First-principles data

vanadium(II) iodide (space group Pnnm, no. 58) by r2SCAN+U+rVV10 -> crystallographic density Dx 5.34 g/cm³, decomposition energy (negative if stable) 84 meV per atom [experiment: VI2 (CdI2 type, P-3m1): density = 5 g/cm³ (293 K, pyknometry)]
Ba3RuO5 (space group Pnnm), no spin by DFT (r2SCAN) -> crystallographic density Dx 6.65 g/cm³, atomization energy per atom 5.34 eV/atom, Fermi-level density of states 0.388 per eV per atom
TlH3Br4 (space group R-3c, no. 167) by r2SCAN+rVV10 -> crystallographic density Dx 4.47 g/cm³, decomposition energy (negative if stable) 12 meV per atom, atomization energy per atom 2.34 eV/atom
chalcopyrite ZnGeSb2 (space group I-42d, no. 122) by DFT (r2SCAN) -> crystallographic density Dx 5.56 g/cm³, decomposition energy (negative if stable) 16 meV per atom, atomization energy per atom 2.65 eV/atom
Mn3CoIr24 (space group R-3m, no. 166) by DFT (r2SCAN) -> crystallographic density Dx 20.46 g/cm³, decomposition energy (negative if stable) 54 meV per atom, atomization energy per atom 6.69 eV/atom, Fermi-level density of states 0.82 per eV per atom
ScSi (space group Cmcm) by DFT (r2SCAN) -> crystallographic density Dx 3.14 g/cm³, decomposition energy (negative if stable) 140 meV per atom, atomization energy per atom 5.07 eV/atom, Fermi-level density of states 0.57 per eV per atom [experiment: ScSi (CrB type, Cmcm): density = 3.36 g/cm³]
NiTiMoO6 (space group Pna21, no. 33) by r2SCAN+U -> crystallographic density Dx 5.14 g/cm³, decomposition energy (negative if stable) 32 meV per atom
SrSn2 (space group P-3m1, no. 164) by DFT (r2SCAN) -> crystallographic density Dx 5.43 g/cm³, decomposition energy (negative if stable) 12 meV per atom, atomization energy per atom 3.36 eV/atom, Fermi-level density of states 0.09 per eV per atom
ScGa2N3 (space group C2/m, no. 12), non-spin-polarized by DFT (r2SCAN) -> crystallographic density Dx 6.22 g/cm³, atomization energy per atom 4.83 eV/atom
Ti2GeO5 (space group Pbca, no. 61) by r2SCAN+U -> crystallographic density Dx 4.29 g/cm³, decomposition energy (negative if stable) 34 meV per atom
BaNi2SiO6 (space group C2/m) by r2SCAN+U -> crystallographic density Dx 5.14 g/cm³, decomposition energy (negative if stable) 63 meV per atom, Fermi-level density of states 0.06 per eV per atom
Cu3SF (space group P212121) by r2SCAN+rVV10 -> crystallographic density Dx 6.04 g/cm³, decomposition energy (negative if stable) 69 meV per atom, atomization energy per atom 3.89 eV/atom
Al(H2PO4)3 (space group R3c, no. 161) by r2SCAN+rVV10 -> crystallographic density Dx 2.21 g/cm³, decomposition energy (negative if stable) 0 meV per atom, atomization energy per atom 4.84 eV/atom [experiment: density = 2.19 g/cm³ (hexagonal, anhydrous)]
LiPN2 (space group Pca21, no. 29) by DFT (r2SCAN) -> crystallographic density Dx 2.95 g/cm³, decomposition energy (negative if stable) -212 meV per atom, atomization energy per atom 4.60 eV/atom
BaGeIrO6 (space group P-31c) by DFT (r2SCAN) -> crystallographic density Dx 6.30 g/cm³, decomposition energy (negative if stable) 22 meV per atom, atomization energy per atom 5.05 eV/atom
GeSbBr8 (space group P-1) by r2SCAN+rVV10 -> crystallographic density Dx 3.97 g/cm³, decomposition energy (negative if stable) 28 meV per atom, atomization energy per atom 2.44 eV/atom
Mg2B2O5 (space group P-1) by DFT (r2SCAN) -> crystallographic density Dx 2.94 g/cm³, decomposition energy (negative if stable) -19 meV per atom, atomization energy per atom 6.17 eV/atom [experiment: density = 2.92 g/cm³ (triclinic)]
MgCoC (space group P42/mmc, no. 131) by DFT (r2SCAN) -> crystallographic density Dx 4.32 g/cm³, decomposition energy (negative if stable) 297 meV per atom, atomization energy per atom 4.39 eV/atom, Fermi-level density of states 0.07 per eV per atom
Ti4Te5 (space group P63/mmc) by r2SCAN+rVV10 -> crystallographic density Dx 6.50 g/cm³, decomposition energy (negative if stable) 89 meV per atom, atomization energy per atom 4.35 eV/atom, Fermi-level density of states 0.36 per eV per atom
MoGa2B (space group Cmmm, no. 65) by DFT (r2SCAN) -> crystallographic density Dx 7.46 g/cm³, decomposition energy (negative if stable) 162 meV per atom, atomization energy per atom 4.49 eV/atom, Fermi-level density of states 0.30 per eV per atom
Mg3P2 (space group P-3m1) by r2SCAN+rVV10 -> crystallographic density Dx 2.32 g/cm³, atomization energy per atom 3.29 eV/atom [experiment: Mg3P2 (Ia-3): density = 2.055 g/cm³]
TaSi (space group Cmme, no. 67) by DFT (r2SCAN) -> crystallographic density Dx 11.29 g/cm³, decomposition energy (negative if stable) 360 meV per atom, atomization energy per atom 6.53 eV/atom, Fermi-level density of states 0.58 per eV per atom
Sr2SmMgN3 (space group P21, no. 4) by DFT (r2SCAN) -> crystallographic density Dx 5.21 g/cm³
MgPt (space group P213) by DFT (r2SCAN) -> crystallographic density Dx 11.36 g/cm³, decomposition energy (negative if stable) 162 meV per atom, atomization energy per atom 4.45 eV/atom, Fermi-level density of states 0.38 per eV per atom